DFT results

Li2TaNbO6 [R3, no. 146], ordered R3 structure with 77% unlike-atom pairs by r2SCAN (remark: doubtful: it includes the strain energy of another functional's geometry) -> E_f -2.86 eV/atom
HfTi5C3N3 [Cm] by WC -> V/N 10.1 Å^3/atom
ZrSi4C5 [Imm2, no. 44] by GFN1-xTB (tight binding) -> conduction-band effective mass 1.20 m_e
LuGaAl2O6 [R3, no. 146] by MACE-MPA-0 (machine-learned potential) -> V/N 10.1 Å^3/atom